Task: estimate the PBEsol result for a neutral Y vacancy (site 2 of 2) in LaY4Al5 in P4/mmm (40-atom cell, from the pure elements).
Answer: formation energy 1.97 eV

Q: What does r²SCAN give for InPS3Se in P1?
A: The formation energy from the elements is -0.48 eV/atom.

Task: estimate the DD-RSH-CAM result for BiLaO3 in R3c.
Answer: calculated E_gap 5.16 eV

Task: estimate the HISS result for a neutral V_Y center in tetragonal As3Ni4Y2Zn in P-4m2, tetragonal (calculated in a cell of 30 atoms).
Answer: density of states within about 0.4 eV of the Fermi energy 0.362 states/eV per atom

Q: What does v2-sregTM give for Sb substituting for Ti in A15 Ti3Ir in Pm-3n (1 in 24)?
A: The density of states within about 0.4 eV of the Fermi energy is 1.240 states/eV per atom.

Task: estimate the HSE06 result for a neutral V_As center (site 5 of 5) in triclinic AlAs5In6Sb2 in P1, triclinic (28-atom simulation cell, with respect to the elemental phases) (remark: doubtful: it includes the strain energy of another functional's geometry).
Answer: formation energy 2.77 eV

Q: What does PBEsol give for tetragonal InPSr (100) in P4/nmm, tetragonal (t_film = 6.4 Å) (remark: doubtful)?
A: The electron work function is 3.72 eV.

Q: What does LDA give for triclinic Pb5S7Sn2 in P-1, triclinic?
A: The calculated electronic gap between occupied and empty levels is 0.000 eV.

Task: estimate the WC result for monoclinic Ag3GaMgZn (100) in P21/m, monoclinic (t_film = 14.8 Å) (remark: doubtful).
Answer: density of states within about 0.2 eV of the Fermi energy 0.359 states/eV per atom

Q: What does PBEsol give for trigonal Bi2La3Se (10-10) in P-3m1, trigonal (t_film = 3.9 Å)?
A: The density of states within about 0.2 eV of the Fermi energy is 0.816 states/eV per atom.

Q: What does r²SCAN give for monoclinic Cl2K (010) in C2/m, monoclinic (t_film = 4.3 Å)?
A: The ionisation energy is 6.65 eV.

Task: estimate the r²SCAN result for a neutral Mg_Pt center in orthorhombic AgMgPdPt in Pmmm, orthorhombic (calculated in a cell of 32 atoms).
Answer: density of states within about 0.4 eV of the Fermi energy 0.298 states/eV per atom

Task: estimate the HISS result for the (010) surface of Bi2AsS2 in C2/m (6.1 Å film).
Answer: ionisation energy 5.55 eV

Q: What does HSE12 give for a (100) film of SrMnSi (about 10 Å thick (on the ordered crystal's own axes), with La for the outermost Sr)?
A: The calculated E_gap is 0.00 eV.

Q: What does PBEsol give for hexagonal BaCu3Pd2 in P6/mmm, hexagonal?
A: The density of states within about 0.4 eV of the Fermi energy is 0.308 states/eV per atom.

Task: estimate the r²SCAN result for Sr3IrC3P2N in Pm.
Answer: formation energy from the elements -0.52 eV/atom